DFT results

According to r2SCAN+rVV10, a rearranged form of amorphous Al2O3 with OH, after adsorbing 5.4 HCl per nm² (1.11 nm² cell) (remark: a rebuilt layer, which a real surface needn't reach; one patch of a glass that a learned potential made) has a change in the vacuum level from the unmodified surface, with potentials aligned deep in the slab of 1.72 eV. At the CCSD(T)//ωB97X-D3(BJ) level, the gas-phase dissociative ionization e⁻ + ReO2(OMe) → ReO2⁺ + OCH3 + 2 e⁻ (remark: not checked against measurements; some of this molecule's thresholds have a large triples correction; a ground state's spin is unsure) shows a thermodynamic threshold energy at 0 K of 14.07 eV. According to HSE06 on r2SCAN geometries, an O atom (bonded to 3 Ga; 3.72 Å from the defect) at interstitial H (charge +1; as a hydroxyl; nearest metals Ga at 2.5 Å, Ga at 2.7 Å, Ga at 2.8 Å, Ga at 2.8 Å and Ga at 2.8 Å) in amorphous Ga2O3 (remark: such values missed their lab check; a learned potential made the glass) has an electric quadrupole coupling constant C_Q of the O-17 nucleus of 3.57 MHz. At the ωB97M-V//r2SCAN+rVV10 level, the reaction Zr* + 4 F* + SiCl4(g) → Zr vacancy + ZrF3Cl(g) + SiFCl3(g) at a top Zr atom (originally bonded to 6 F) on β-ZrF4(100) (1.54 nm² cell) (remark: r2SCAN+rVV10 missed its lab check on which materials etch) shows an overall reaction energy, normalized per atom removed of 3.18 eV. At the DFT-PBEsol level, the perovskite compound SrTiO3 ((111) film clamped to the lattice of SrMoO3, space group Cc, pseudocubic axes a ≤ b ≤ c) (remark: the same calculation in r2SCAN+rVV10 missed its lab check; functionals give different space groups; the cell is polar, so this may be a frozen ferroelectric's response; r2SCAN+rVV10 missed a lab check of how strain shifts anatase's soft mode; omits the quantum motion that keeps real SrTiO3 non-polar) shows a soft-mode frequency ωs in the a direction of 34 cm⁻¹, a soft TO mode frequency for E ∥ b of 38 cm⁻¹, a soft TO mode frequency for E ∥ c of 34 cm⁻¹, a soft-mode fraction of the ionic dielectric constant along a of 0.23, a soft-mode fraction of the ionic dielectric tensor component ε_ion,bb of 0.38 and a proportion of the ionic dielectric response along c arising from the soft phonon of 0.14. According to HSE06 on r2SCAN+rVV10 geometries, polar orthorhombic (Pca21) HfO2 with Y on 3.12% of the cation sites and F on 1.56% of the anion sites (stress-free, one quasi-random Hf31YO63F cell, uniform polarization reversal with oxygen crossing the cation planes, through Pbcm) (remark: not checked against measurements) has a polarization reversal barrier of 195.3 meV per formula unit. According to r2SCAN with semicore states, an In atom (bonded to 5 O at 2.08 to 2.22 Å) in amorphous indium-zinc oxide (1:1 In:Zn) (quenched sample no. 4, free of defects) (remark: such values missed their lab check, which had only other elements; a learned potential made the glass) has a QCC C_Q for In-115 of 396 MHz. According to ωB97X-D3(BJ), gaseous LaCl2(NCO) (name: dichloro(isocyanato)lanthanum) has a zero-point vibrational energy of 0.396 eV, a smallest harmonic wavenumber of 16 cm⁻¹ and a harmonic wavenumber of the highest-frequency mode of 2306 cm⁻¹.